We ran derived from the RPA on the spins' coupling (on r2SCAN+U's orbitals) on CuHfF6 [C2/m] (remark: too small to rank the orders) and found that its RPA stabilization energy of the lowest antiferro- or ferrimagnetic order over FM is -1.3 meV per magnetic atom.
When SrPaCl6 [R-3] is calculated with derived from the RPA on the spins' coupling (on r2SCAN+U's orbitals) (remark: too small to rank the orders), the RPA stabilization energy of the lowest antiferro- or ferrimagnetic order over FM is 0.0 meV per magnetic atom.
When Mn3Ga2O8 [C2/m] is calculated with derived from the RPA on the spins' coupling (on r2SCAN+U's orbitals), the RPA stabilization energy of the lowest antiferro- or ferrimagnetic order over FM is 21 meV per magnetic atom.
We ran derived from the RPA on the spins' coupling (on r2SCAN+U's orbitals) on Tl2MnSnTe4 [I-42m] and found that its RPA stabilization energy of the lowest antiferro- or ferrimagnetic order over FM is 8 meV per magnetic atom.
When LiV4O5F7 [P1] is calculated with derived from the RPA on the spins' coupling (on r2SCAN+U's orbitals) (remark: too small to rank the orders), the RPA stabilization energy of the lowest antiferro- or ferrimagnetic order over FM is 2 meV per magnetic atom.